Computed values

baddeleyite-type HfO2, point defect Nb_Hf, total magnetic moment 0 μB for q = +1 and 1 μB for q = 0 | r²SCAN (remark: the host also self-traps holes; such barriers missed their lab check, and real ones can be far lower) | classical barrier for hole capture at charge state 0 (configuration-coordinate diagram) 1.70 eV | Marcus barrier for valence-band hole capture by the 0 charge state 1.58 eV